{"formula": "K2CaBr4", "case": "(100) film, about 12 Å thick (on the ordered crystal's own axes)", "xc": "HISS+SOC", "E_vac − E_CBM [eV]": 1.39}
{"formula": "MoAl5", "sg": "R-3c, rhombohedral", "xc": "r2SCAN+rVV10", "DOS within ~0.4 eV of E_F [states/eV per atom]": 0.259}
{"formula": "SrCuMnTe3(010) surface", "sg": "P2_1/m, monoclinic", "case": "4.1 Å film", "xc": "r2SCAN+rVV10", "remark": "doubtful: it includes the strain energy of another functional's geometry", "surface formation energy [J/m^2]": 0.38}
{"formula": "TiNi5Cu2", "sg": "I4/mmm, tetragonal", "case": "neutral vacant Ni site (Vac_Ni) (next to 8 Ni and 4 Ti), 32-atom cell, from the pure elements", "xc": "PET-OMat-S (machine-learned potential)", "ΔE_f [eV]": 1.76}
{"formula": "TaCu2Al", "sg": "P4mm, tetragonal", "case": "neutral Al antisite on the Ta site (Al_Ta), 32-atom cell", "xc": "hybrid DFT (HSE06)", "DOS within ~0.4 eV of E_F [states/eV per atom]": 0.321}
{"formula": "chalcopyrite CuAlS2", "sg": "I-42d", "case": "Hg substituting for Cu, 10% Hg", "xc": "DFT (r2SCAN)", "total spin magnetic moment of the cell [Bohr magnetons]": 1, "largest on-site spin moment [Bohr magnetons]": 0.275}
{"formula": "Nb2Co", "case": "(101) surface slab, about 10 Å thick, with Fe for the outermost Co", "xc": "DFT (r2SCAN)", "DOS within ~0.2 eV of E_F [states/eV per atom]": 1.091}
{"formula": "GaVO4", "sg": "Cmcm", "case": "(110) surface, 13.8 Å film", "xc": "hybrid DFT (HSE06)", "theoretical band gap E_g [eV]": 1.74}
{"formula": "zirconium fluoride", "sg": "I4_1/amd, tetragonal", "case": "Bi on the Zr site (Bi_Zr), 1 in 8", "xc": "hybrid DFT (HSE06)", "lattice constant a [Å]": 6.567, "lattice parameter c [Å]": 5.833, "average distance from the impurity site to the 8 nearest atoms [Å]": 2.238, "relative change in mean atomic volume [%]": 2.249}
{"formula": "Pb2Sn2S3Se", "sg": "P4mm, tetragonal", "case": "neutral Se antisite on the S site (Se_S) (site 1 of 3), 32-atom cell", "xc": "hybrid DFT (HSE06)", "remark": "doubtful: the cells may differ in a second way, such as a distortion that only some of them made, so their differences needn't come from the stated change", "theoretical largest gap near E_F [eV]": 0.328}
{"formula": "SnBiAs3S7", "sg": "Cm, monoclinic", "xc": "PET-MAD-S 1.6 (machine-learned potential)", "remark": "doubtful: the cell and its end members may not have kept one structure", "mixing enthalpy with respect to Cm SnBi4S7 and Cm SnAs4S7 [meV/atom]": 17.66}
{"formula": "HgZn5S3Se3", "sg": "Pmm2, orthorhombic", "xc": "PBEsol+D3", "theoretical largest gap near E_F [eV]": 0.966, "theoretical E_LUMO − E_HOMO [eV]": 0.966}
{"formula": "TiTa2Nb3Ge3", "sg": "R3, rhombohedral", "xc": "MS1", "ΔH_f [eV/atom]": -0.04}
{"formula": "Ti2GaC MAX phase", "sg": "P63/mmc", "case": "Ge substituting for C, 1 in 8", "xc": "r2SCAN+D3(BJ)", "energy of substitution [eV]": 4.24}
{"formula": "MnAu2Sn6(001) surface", "sg": "Immm, orthorhombic", "case": "21.4 Å film", "xc": "hybrid DFT (HSE06)", "magnetization M [μ_B/atom]": 0.37}
{"formula": "potassium polonide(111) surface", "sg": "Fm-3m, cubic", "case": "14.3 Å film", "xc": "DFT-PBEsol", "E_vac − E_CBM [eV]": 1.87}
{"formula": "pyrite-type GeN2", "sg": "Pa-3", "case": "O substituting for N, 1 in 16", "xc": "SCAN", "remark": "doubtful: it includes the strain energy of another functional's geometry", "energy of substitution [eV]": -0.95}
{"formula": "Ta2VMo3", "sg": "P4/mmm", "case": "(110) surface, 8.9 Å film", "xc": "DFT (r2SCAN)", "mean distance to the closest neighbouring atom [Å]": 2.645, "slab thickness between the outermost nuclei [Å]": 6.769, "smallest interatomic separation [Å]": 2.506}
{"formula": "Zr3RuO", "case": "(110) surface slab, about 9 Å thick (on the ordered crystal's own axes), with Hf for the outermost Zr", "xc": "DFT (r2SCAN)", "work function φ [eV]": 3.49}
{"formula": "YTi2Co3", "sg": "P4/mmm, tetragonal", "case": "vanadium on the Ti site, 1 in 8", "xc": "DFT (r2SCAN)", "remark": "doubtful: the cells may be in different spin or electronic states, so their differences needn't come from the stated change", "energy of substitution [eV]": -1.54}
{"formula": "La4AgZn2Al(10-10) surface", "sg": "R-3m, rhombohedral", "case": "4.6 Å film", "xc": "DFT (r2SCAN)", "theoretical band gap E_g [eV]": 0.00}
{"formula": "ZrSnTe4", "sg": "Imma", "case": "neutral Sn vacancy, 24-atom cell", "xc": "DFT-PBEsol", "DOS within ~0.4 eV of E_F [states/eV per atom]": 0.591}
{"formula": "Nb4AlGeC2", "sg": "P-6m2", "case": "(11-20) surface, 7.9 Å film", "xc": "vdW-DF3-opt2", "remark": "doubtful: it includes the strain energy of another functional's geometry", "surface formation energy [J/m^2]": 2.71}
{"formula": "Pt2AuZn3", "sg": "P4/mmm, tetragonal", "xc": "PET-OMat-S (machine-learned potential)", "ΔH_f [eV/atom]": -0.45}
{"formula": "Cs4Mg2Cd2Sb3As", "sg": "Fmm2", "xc": "PET-OMat-S (machine-learned potential)", "modulus of rigidity (Hill average) [GPa]": 11.11, "polycrystalline Young's modulus (Hill) [GPa]": 27.05, "highest zone-center phonon frequency of the computed cell [cm^-1]": 221.0, "mixing enthalpy with respect to P-4m2 Cs2MgCdAs2 and P-4m2 Cs2MgCdSb2 [meV/atom]": 6.696, "ν_VRH": 0.218, "polycrystalline longitudinal sound velocity [km s⁻¹]": 2.556}
{"formula": "PdPt3Se8", "sg": "R-3, rhombohedral", "xc": "DFT (r2SCAN)", "remark": "doubtful: differences from other cells or methods may come from unequal k-meshes, smearings or other settings", "modulus of rigidity (Hill average) [GPa]": 29.48, "polycrystalline Young's modulus (Hill) [GPa]": 81.27, "elastic constant C11 [GPa]": 151.6, "elastic constant C12 [GPa]": 98.98, "elastic constant C13 [GPa]": 88.17, "elastic constant C33 [GPa]": 149.5}
{"formula": "Pd3MnPtNi7", "sg": "Pmm2", "xc": "DFT (r2SCAN)", "cell volume per atom [Å³ per atom]": 12.5}
{"formula": "Mg3PdIn", "sg": "C2/m", "case": "(110) surface, 8.3 Å film", "xc": "DFT (LDA)", "remark": "doubtful", "DOS within ~0.2 eV of E_F [states/eV per atom]": 0.348}
{"formula": "InSbSe3", "case": "neutral vacant Sb site (Vac_Sb) in a sheet, 35-atom cell, from the pure elements", "xc": "hybrid DFT (HSE06)", "remark": "doubtful: it includes the strain energy of another functional's geometry", "ΔE_f [eV]": 2.09}
{"formula": "CoNi3Al4", "sg": "Pmmm, orthorhombic", "case": "Zn on the Al site (Zn_Al) (next to 4 Co and 4 Ni), 1 in 16", "xc": "HSE12s", "DOS within ~0.4 eV of E_F [states/eV per atom]": 0.302}
{"formula": "Zr2FeIn", "sg": "P4/mmm, tetragonal", "xc": "DFT (r2SCAN)", "remark": "doubtful: it relaxed to a cell whose proportions differ from the given one's by over 8%; without LO-TO splitting", "top zone-centre optical mode [cm^-1]": 201}
{"formula": "Mg5AgZn2", "sg": "Fmmm", "case": "neutral Ag vacancy, 32-atom cell", "xc": "DFT (r2SCAN)", "mean outward NN displacement Δr around the defect [Å]": 0.012, "max. displacement of host atoms [Å]": 0.053}